Calculated properties

* Sc3In2AlN6 (space group P2/m): DFT-PBEsol (remark: without LO-TO splitting) highest zone-center phonon 637 cm-1
* CdSnAs₂ (cadmium tin arsenide) (space group P4̄m2, tetragonal), under biaxial strain of +1.2% in the (001) plane: DFT-PBEsol (remark: without LO-TO splitting) highest zone-center phonon 214 cm-1
* LiZrCu₄ (space group F4̄3m, cubic): PET-MAD-S 1.6 (machine-learned potential) (remark: without LO-TO splitting) highest zone-center phonon 357 cm-1
* RuAl2 (space group Cmcm): DFT (r2SCAN) (remark: without LO-TO splitting) highest zone-center phonon 468 cm-1
* CuPS (space group Pnma, orthorhombic): DFT-PBEsol (remark: without LO-TO splitting) highest zone-center phonon 471 cm-1
* K6OPo2 (space group P-3m1): DFT (r2SCAN) (remark: without LO-TO splitting) highest zone-center phonon 285 cm-1
* Al4PAsSb2 (space group Amm2): DFT (r2SCAN) (remark: without LO-TO splitting) highest zone-center phonon 374 cm-1
* RuCoPbO6 (space group P312): DFT-PBEsol (remark: without LO-TO splitting) highest zone-center phonon 663 cm-1
* BaCuSn₃ (space group I4mm, tetragonal), under biaxial strain of -0.5% in the (100) plane: MACE-MPA-0 (machine-learned potential) (remark: without LO-TO splitting) highest zone-center phonon 167 cm-1
* Hg₃As₂I₂ (space group C2/m, monoclinic): DFT (LDA) (remark: without LO-TO splitting) highest zone-center phonon 225 cm-1
* Hf₃TiIr₄ (space group Imm2, orthorhombic), under biaxial strain of -1.5% in the (100) plane: MACE-MPA-0 (machine-learned potential) (remark: without LO-TO splitting) highest zone-center phonon 219 cm-1
* Ag₂AuIn (space group P4/mmm, tetragonal): DFT-PBEsol (remark: without LO-TO splitting) highest zone-center phonon 154 cm-1
* ScNb₂Si₂ (space group P4/mbm, tetragonal): DFT-PBEsol (remark: without LO-TO splitting) highest zone-center phonon 458 cm-1
* HfRh₂Pt (space group P4/mmm, tetragonal), constrained to the HfRh₂Ni lattice: DFT-PBEsol (remark: without LO-TO splitting) highest zone-center phonon 246 cm-1
* Zr₃N (space group R3̄c, rhombohedral): MACE-MPA-0 (machine-learned potential) (remark: without LO-TO splitting) highest zone-center phonon 471 cm-1
* Cs₆Te₂SeS (space group P3, trigonal): hybrid DFT (HSE06) (remark: without LO-TO splitting) highest zone-center phonon 380 cm-1
* SiBr₂Cl (space group C2/m, monoclinic), external pressure of 2 GPa: rVV10 (remark: without LO-TO splitting) highest zone-center phonon 571 cm-1
* LiHF (space group C2/m, monoclinic): DFT (r2SCAN) (remark: without LO-TO splitting) highest zone-center phonon 4402 cm-1
* SrRuTeO₆ (space group P312, trigonal), external pressure of 20 GPa: hybrid DFT (HSE06) (remark: without LO-TO splitting) highest zone-center phonon 776 cm-1
* CsTaAs2 (space group I-42d): DFT (LDA) (remark: without LO-TO splitting) highest zone-center phonon 316 cm-1
* PtCo₂Cu₃ (space group P6̄m2, hexagonal): MACE-MPA-0 (machine-learned potential) (remark: without LO-TO splitting) highest zone-center phonon 235 cm-1
* Ti₂AgB₂ (space group Cmmm, orthorhombic): DFT (r2SCAN) (remark: without LO-TO splitting) highest zone-center phonon 892 cm-1
* Pb₃Sn₃SeS₅ (space group Cm, monoclinic), under biaxial strain of +0.75% in the (100) plane: hybrid DFT (HSE06) (remark: without LO-TO splitting) highest zone-center phonon 240 cm-1
* LaYInGa (space group P4mm, tetragonal): MACE-MPA-0 (machine-learned potential) (remark: without LO-TO splitting) highest zone-center phonon 127 cm-1
* NbRhSi (space group F4̄3m, cubic): PET-OMAD-S (machine-learned potential) (remark: without LO-TO splitting) highest zone-center phonon 303 cm-1
* CaCuSiGe2 (space group I4mm): PET-OMat-S (machine-learned potential) (remark: without LO-TO splitting) highest zone-center phonon 340 cm-1
* YScO₂ (space group R3̄m, rhombohedral): DFT (r2SCAN) (remark: without LO-TO splitting) highest zone-center phonon 640 cm-1
* YGa₂Ge₂ (space group P3̄m1, trigonal): DFT-PBEsol (remark: without LO-TO splitting) highest zone-center phonon 225 cm-1
* MgCd4S5 (space group I-4): DFT (r2SCAN) (remark: without LO-TO splitting) highest zone-center phonon 338 cm-1
* MoCo₂ (space group Immm, orthorhombic): PET-OMat-S (machine-learned potential) (remark: without LO-TO splitting) highest zone-center phonon 215 cm-1
* InGa₃AlAs₂Sb₃ (space group Cm, monoclinic), external pressure of 1.5 GPa: DFT (r2SCAN) (remark: without LO-TO splitting) highest zone-center phonon 336 cm-1
* Sn₂Si₃Ge₃ (space group Pm, monoclinic), +2% strain along [001], no Poisson relaxation: DFT (r2SCAN) (remark: without LO-TO splitting) highest zone-center phonon 383 cm-1